Simulation summary

Crystal, Case, Method, Remark, Result
(101) surface of α-cristobalite SiO2 with a single-silanol density of 4.9 nm⁻², "etch step (*O)2SiF2 + CF4(g) → (*O)SiF3 + *OCF3 (CF4 breaking the Si-O back bond; once the site has reacted with 1 HF), 1.63 nm² cell", HSE06-D3(BJ)//r²SCAN+rVV10 with a ωB97M-V cluster correction, r2SCAN+rVV10 missed its lab check on barriers, activation energy from the adsorbed state 3.32 eV; TS energy relative to isolated reactants 3.14 eV; reverse activation barrier 2.82 eV; overall activation energy (maximum energy increase from any state to any subsequent state) 3.32 eV
"Si(001)-(2×1):Br surface, apart from the reacting sites", "reaction SiH2Cl2(g) → SiHCl2* + H* (dissociative adsorption) at the two atoms of one dimer (bare Si and bare Si), 2.36 nm² cell", r²SCAN+rVV10, this method missed its lab check on barriers, "activation energy from the adsorbed state 0.38 eV; ETS relative to separated reactants -0.28 eV; barrier for the reverse reaction 1.95 eV; overall activation energy, largest rise from any state to a later one 0.38 eV"
"amorphous Si3N4, surface groups: 4.3 NH2/nm² + 4.3 NH/nm²", "reaction W(CO)6 → W(CO)5* + CO, 1.16 nm² cell", rev-vdW-DF2//r²SCAN+rVV10, r2SCAN+rVV10 missed its lab check on barriers; its edge-sharing tetrahedra may be unusually reactive; one patch of a glass that a learned potential made; the slab has a lower form, activation barrier from the adsorbed state 1.27 eV; ETS relative to the separated reactants 0.80 eV
otherwise saturated H/Si(110) surface, "reaction F* + H* → HF(g) (recombinative desorption) at two bonded surface atoms (Si-F and Ge-H), 1.25 nm² cell", rev-vdW-DF2//r²SCAN+rVV10, r2SCAN+rVV10 missed its lab check on barriers, "energy barrier 2.56 eV; reverse barrier from the adsorbed products 0.23 eV; largest energy rise from any state to any later state along the reaction coordinate, including product desorption 2.56 eV"
bare anatase TiO2(101), "etch step HCl(g) → Cl (on 1 Ti) + H (on 1 O) (HCl splitting its H-Cl bond, starting over Ti and O), 1.16 nm² cell", rev-vdW-DF2//r²SCAN+rVV10, not checked against measurements, "activation energy from the adsorbed state 0.03 eV; transition state energy with respect to the separated reactants -0.46 eV; reverse activation barrier, Ea,rev 0.43 eV"